Ca3MgPd8 [R3m], Ti substituting for Ca (next to 3 Ca, 1 Mg and 12 Pd), 1 in 12 / PBEsol / mean density of states in a window of roughly ±0.4 eV centred on E<sub>F</sub>: 0.641 states/eV per atom / spin polarization near the Fermi level: 1.82 % / net μ<sub>spin</sub> per cell: 0.661 Bohr magnetons / highest spin moment of any atom: 0.385 Bohr magnetons
Nb4InGaC2 [P-6m2], neutral Nb interstitial, 32-atom cell / r2SCAN+SOC / mean density of states in a window of roughly ±0.4 eV centred on E<sub>F</sub>: 0.387 states/eV per atom
IrMoV<sub>2</sub> [No. 225], Pt atom occupying an Ir lattice site, sublattice concentration 1/8 / PBEsol / mean density of states in a window of roughly ±0.4 eV centred on E<sub>F</sub>: 1.159 states/eV per atom
β-AuTi<sub>3</sub> [No. 223] / PBEsol / mean density of states in a window of roughly ±0.4 eV centred on E<sub>F</sub>: 1.077 states/eV per atom
Ba3CaZn4Sn4 [C2/m] / r²SCAN / mean density of states in a window of roughly ±0.4 eV centred on E<sub>F</sub>: 0.260 states/eV per atom
CuBa<sub>2</sub>O<sub>3</sub> [No. 71], Zn atom occupying a Cu lattice site, sublattice concentration 1/5 / r²SCAN / mean density of states in a window of roughly ±0.4 eV centred on E<sub>F</sub>: 0.137 states/eV per atom
Pd<sub>2</sub>Rh<sub>5</sub>Ru [No. 139], neutral antisite Rh on the Pd sublattice, 32-atom simulation cell / rev-vdW-DF2 / mean density of states in a window of roughly ±0.4 eV centred on E<sub>F</sub>: 1.270 states/eV per atom
Y5Ga3 [C2/m], neutral Y vacancy (site 4 of 4), 32-atom cell / HSE06 / mean density of states in a window of roughly ±0.4 eV centred on E<sub>F</sub>: 0.642 states/eV per atom
PtPd3Sb [C2/m], In substituting for Pd (next to 6 Pd, 1 Pt and 5 Sb), 1 in 18 / r²SCAN / mean density of states in a window of roughly ±0.4 eV centred on E<sub>F</sub>: 0.579 states/eV per atom
Al<sub>3</sub>CoSc<sub>2</sub> [No. 194] / PBEsol / mean density of states in a window of roughly ±0.4 eV centred on E<sub>F</sub>: 0.754 states/eV per atom
ZnZrHfMg [No. 99], Ta atom occupying a Hf lattice site, sublattice concentration 1/8 / BEEF-vdW / mean density of states in a window of roughly ±0.4 eV centred on E<sub>F</sub>: 0.741 states/eV per atom
2Ha-TaSe<sub>2</sub>, Pb atom occupying a Ta lattice site, doped with 25% lead / LDA / mean density of states in a window of roughly ±0.4 eV centred on E<sub>F</sub>: 0.693 states/eV per atom
Sc3Pd4Ag [R-3m], La substituting for Sc (8-fold site), 1 in 12 / MS1 / mean density of states in a window of roughly ±0.4 eV centred on E<sub>F</sub>: 0.547 states/eV per atom
Ga<sub>2</sub>FeZr<sub>6</sub> [No. 189], neutral N in an interstitial position, 27-atom simulation cell / r²SCAN / mean density of states in a window of roughly ±0.4 eV centred on E<sub>F</sub>: 0.904 states/eV per atom
Hf2Zr2TiN5 [I4mm], neutral Zr-on-Hf antisite (site 1 of 2), 50-atom cell / mBEEF / mean density of states in a window of roughly ±0.4 eV centred on E<sub>F</sub>: 0.356 states/eV per atom
Ti6PdSn [Pm-3], Zr substituting for Ti, 1 in 24 / HSE06 / mean density of states in a window of roughly ±0.4 eV centred on E<sub>F</sub>: 0.629 states/eV per atom